DFT results

Q: What does r²SCAN give for orthorhombic FeRuSi2 [Pmma, no. 51]?
A: The total magnetic moment per atom is 0.00 μB/atom.

Q: What does r²SCAN give for MnNi6Zn [P-6m2]?
A: The total magnetic moment per atom is 0.89 μB/atom.

Q: What does r²SCAN give for WNi5Pt6 [Immm]?
A: The total magnetic moment per atom is 0.17 μB/atom.

Task: estimate the r²SCAN result for CrNi12Sb3 [P4/mmm].
Answer: total magnetic moment per atom 0.24 μB/atom

Q: What does r2SCAN+U give for Rb4CoSi2O7 [P-1]?
A: The total magnetic moment per atom is 0.21 μB/atom.

Task: estimate the r2SCAN+rVV10 result for rhombohedral Rb12NpO7 [R-3, no. 148].
Answer: total magnetic moment per atom 0.00 μB/atom

Task: estimate the r²SCAN result for monoclinic K3PuO4(OH)2·2H2O [P2_1/c, no. 14].
Answer: total magnetic moment per atom 0.06 μB/atom

Q: What does r2SCAN+rVV10 give for monoclinic C4H6Cl2CuN2O2 [Pc, no. 7]?
A: The total magnetic moment per atom is 0.06 μB/atom.

Task: estimate the r²SCAN result for tetragonal CrMnRh4Al2 [P4/mmm, no. 123].
Answer: total magnetic moment per atom 0.00 μB/atom

Task: estimate the r²SCAN result for orthorhombic Fe4Ni5 [Immm, no. 71].
Answer: total magnetic moment per atom 1.69 μB/atom

Task: estimate the r²SCAN result for tetragonal Zr4FeSi [P4/mcc, no. 124].
Answer: total magnetic moment per atom 0.14 μB/atom

Task: estimate the r²SCAN result for cubic W2Fe21B6 [Fm-3m, no. 225].
Answer: total magnetic moment per atom 1.60 μB/atom

Task: estimate the r²SCAN result for tetragonal MgNi15Ge4 [P4/mmm, no. 123].
Answer: total magnetic moment per atom 0.13 μB/atom

Q: What does r2SCAN+rVV10 give for monoclinic LiAm2Br6 [C2/m, no. 12]?
A: The total magnetic moment per atom is 1.44 μB/atom.

Q: What does r2SCAN+rVV10 give for monoclinic NaAgPuCl5 [C2/c, no. 15]?
A: The total magnetic moment per atom is 0.62 μB/atom.

Q: What does r²SCAN give for tetragonal Sc2TiAgN [P4/mmm, no. 123]?
A: The total magnetic moment per atom is 0.00 μB/atom.

Task: estimate the r²SCAN result for orthorhombic La3Co2Zn9 [Immm, no. 71].
Answer: total magnetic moment per atom 0.00 μB/atom

Task: estimate the r²SCAN result for hexagonal GdPd2Al3 [P6/mmm, no. 191].
Answer: total magnetic moment per atom 0.00 μB/atom

Task: estimate the r2SCAN+U+rVV10 result for monoclinic KCoAlCl6 [C2, no. 5].
Answer: total magnetic moment per atom 0.00 μB/atom

Q: What does r²SCAN give for cubic Mo3CoPtN [P2_13, no. 198]?
A: The total magnetic moment per atom is 0.26 μB/atom.

Q: What does r²SCAN give for orthorhombic Ta5Nb2Fe [Pbam, no. 55]?
A: The total magnetic moment per atom is 0.03 μB/atom.

Task: estimate the r2SCAN+U result for Mg30AlTiO32 [P4/mmm].
Answer: total magnetic moment per atom 0.05 μB/atom

Q: What does r2SCAN+U give for monoclinic SrW2O6 [C2/m, no. 12]?
A: The total magnetic moment per atom is 0.22 μB/atom.

Task: estimate the r²SCAN result for cubic TaFe [Pm-3m, no. 221].
Answer: total magnetic moment per atom 0.49 μB/atom